According to r2SCAN meta-GGA, an ordinary Si–O bond near the interface between the SiO<sub>2</sub> film and the polar surfaces of 4H-SiC (model no. 4) (1.4 Å into the amorphous SiO2 from interface 1, the Si face, (0001), of 4H-SiC against SiO2, total charge 0, reaction: Si-O + H2 → Si-H + H-O) (remark: one path at one site in one model; not checked against measurements) has a ΔE‡ (forward) of 2.32 eV, an energy of the transition state relative to the final state of 0.90 eV and an energy of reaction (final minus initial state) of 1.42 eV.

According to r2SCAN meta-GGA, a regular Al-O bond near the interface of Al2O3 on 4H-SiC(0001) (1.3 Å into the amorphous Al2O3 from interface 1, the Si face, (0001), of 4H-SiC against Al2O3, total charge 0, reaction: among the atoms of Al-O + HF, a step that breaks O-H and forms O-H) (remark: one path at one site in one model; a more direct path may be much lower; not checked against measurements) has a ΔE‡ (forward) of 1.10 eV and an energy of the transition state relative to the final state of 0.71 eV.

At the HISS level, a Ge dangling bond backed by two O and one Ge near the GeO<sub>2</sub>/Ge(001) interface (model 2) (1.1 Å into the amorphous GeO2 from interface 1, total charge 0, reaction: Ge• + HCl → Ge-Cl + H) (remark: one path at one site in one model; the released atom ends up bonded, not free; may include a change elsewhere in the stack; the start is hardly a minimum; not checked against measurements) shows a ΔE‡ (forward) of 0.07 eV.

At the HISS level, an O vacancy near the interface of amorphous Al<sub>2</sub>O<sub>3</sub> on monolayer MoS<sub>2</sub> (6.2 Å into the amorphous Al2O3 from interface 1, total charge +1, reaction: H in the O vacancy → the vacancy + H on a nearby anion) (remark: one path at one site in one model; may include a change elsewhere in the stack; not checked against measurements) shows a ΔE‡ (forward) of 3.35 eV, an energy of the transition state relative to the final state of 0.89 eV and an energy of reaction (final minus initial state) of 2.46 eV.

At the HSE06 hybrid DFT level, a near-interface Si dangling bond with two Si neighbours and one O neighbour in La:HfO<sub>2</sub>/SiO<sub>2</sub>/Si(001) (0.5 Å into the Si from interface 1, the upper (001) face of Si against SiO2, total charge 0, reaction: Si-H → bare Si + H in a nearby bond) (remark: one path at one site in one model; this method missed its lab check) shows a ΔE‡ (forward) of 2.93 eV, an energy of the transition state relative to the final state of 0.62 eV and an energy of reaction (final minus initial state) of 2.31 eV.

At the HSE06 hybrid DFT level, a Si dangling bond (backed by two Si and one Ge, a centre of the Pb family) near the interface of SiO2 on Si0.75Ge0.25(001) strained to Si (0.9 Å into the Si0.75Ge0.25 from interface 1, total charge 0, reaction: Si-F + H2O → Si-OH + HF) (remark: one path at one site in one model; the reactants have a lower arrangement; not checked against measurements) shows a ΔE‡ (forward) of 0.85 eV and an energy of reaction (final minus initial state) of -0.11 eV.

According to r2SCAN meta-GGA, a regular Si–Si bond near the relaxed Si<sub>0.25</sub>Ge<sub>0.75</sub>(001)/SiO<sub>2</sub> interface (0.7 Å into the Si0.25Ge0.75 from interface 2, total charge 0, reaction: Si-Si + H2O → Si-OH + H-Si) (remark: one path at one site in one model; the bonds that change differ from those named; the reactants have a lower arrangement; not checked against measurements) has a ΔE‡ (forward) of 1.73 eV and an energy of reaction (final minus initial state) of 0.19 eV.

At the HISS level, a Si dangling bond back-bonded to three O atoms near the SiO<sub>2</sub>/Si(001) interface (3.1 Å into the amorphous SiO2 from interface 1, total charge 0, reaction: Si-Cl + H2O → Si-OH + HCl) (remark: one path at one site in one model; the top is that of the reactants' approach, before the bond breaks; the reactants have a lower arrangement; not checked against measurements) shows a ΔE‡ (forward) of 0.33 eV.

According to HSE06 hybrid DFT, an As dangling bond (backed by one Al, one Ga and one In) near the interface of Al2O3 on As-terminated In0.5Ga0.5As(001) (1.0 Å into the In0.5Ga0.5As from interface 2, the lower As-terminated (001) face of In0.5Ga0.5As against Al2O3, total charge 0, reaction: As-H + NH3 → As-NH2 + H2) (remark: one path at one site in one model; an end point may not be fully relaxed; more than one step, with one saddle converged; not checked against measurements) has a ΔE‡ (forward) of 2.24 eV.

According to HISS, a regular Hf-O bond near the interface of HfO2 on GaN(0001) (1.4 Å into the amorphous HfO2 from interface 1, the Ga face, (0001), of GaN against HfO2, total charge 0, reaction: among the atoms of Hf-O + H2, a step that breaks H-H and forms O-H, Hf-H and Hf-H) (remark: one path at one site in one model; a more direct path may be much lower; not checked against measurements) has a ΔE‡ (forward) of 1.02 eV and an energy of the transition state relative to the final state of 1.09 eV.

According to HISS, an O vacancy near the interface of amorphous HfO2 on amorphous InGaZn4O7 (0.2 Å into the amorphous HfO2 from interface 1, total charge 0, reaction: the O vacancy + H2 → 2 H on its cations) (remark: one path at one site in one model; the climb out of an intermediate well exceeds this barrier; more than one step, with one saddle converged; not checked against measurements) has a ΔE‡ (forward) of 0.48 eV.

At the RPBE level, near-interface Si dangling bond (back bonds: 2 Si, 1 O) in Al<sub>2</sub>O<sub>3</sub> on Si(001) (0.6 Å into the Si from interface 2, the lower (001) face of Si against Al2O3, total charge 0, reaction: Si-H → bare Si + H on a nearby anion) (remark: one path at one site in one model; the same calculation in HSE06 missed its lab check) shows a ΔE‡ (forward) of 1.85 eV, an energy of the transition state relative to the final state of 0.31 eV and an energy of reaction (final minus initial state) of 1.54 eV.

At the RPBE level, a regular Al-O bond near the interface of Al2O3 on Ge(001) (0.9 Å into the amorphous Al2O3 from interface 1, the upper (001) face of Ge against Al2O3, total charge 0, reaction: Al-O + HF → Al-F + H-O) (remark: one path at one site in one model; a route with other bond changes is lower; not checked against measurements) shows a ΔE‡ (forward) of 1.03 eV.

At the r2SCAN meta-GGA level, a non-defective Al-O bond near the Al<sub>2</sub>SiO<sub>5</sub>-on-GaN(0001) interface (1.1 Å into the amorphous Al2SiO5 from interface 2, the N face, (000-1), of GaN against Al2SiO5, total charge 0, reaction: Al-O + H2 → Al-H + H-O) (remark: one path at one site in one model; the bonds that change differ from those named; not checked against measurements) shows a ΔE‡ (forward) of 1.30 eV.

At the HSE06 hybrid DFT level, an O vacancy near the interface of amorphous Hf0.5Zr0.5O2 on amorphous SiO2 (5.6 Å into the amorphous Hf0.5Zr0.5O2 from interface 1, total charge +1, reaction: H in the O vacancy → the vacancy + H on a nearby anion) (remark: one path at one site in one model; an end point may not be fully relaxed; may include a change elsewhere in the stack; not checked against measurements) shows a ΔE‡ (forward) of 2.58 eV, an energy of the transition state relative to the final state of 0.48 eV and an energy of reaction (final minus initial state) of 2.10 eV.

At the HISS level, a near-interface Si dangling bond with one Ge and two Si back-bonds at SiO<sub>2</sub>-covered Si<sub>0.5</sub>Ge<sub>0.5</sub>(001) strained to Si (0.8 Å into the Si0.5Ge0.5 from interface 2, total charge 0, reaction: Si-H + HF → Si-F + H2) (remark: one path at one site in one model; the reactants have a lower arrangement; not checked against measurements) shows a ΔE‡ (forward) of 1.64 eV and an energy of reaction (final minus initial state) of -0.28 eV.